First-principles data

Crystal  Case  Theory  Remark  Result
a bilayer of H-WSTe (S-W-Te from the bottom) in AbA AcA stacking  sites lettered from the bottom, anions in capitals  HSE06-D3(BJ) on r2SCAN+rVV10 geometries  not checked against measurements  ΔV (top vacuum − bottom vacuum) 2928.1 mV
gas-phase oxidative addition IrCp + H2O → IrHCp(OH)  -  r2SCAN-D4//ωB97X-D3(BJ)  the same calculation in ωB97M-V missed its lab check on activation energies; strong spin-orbit coupling is left out  enthalpic barrier at 298 K from infinitely separated reactants along the singlet reaction path -76.0 kJ/mol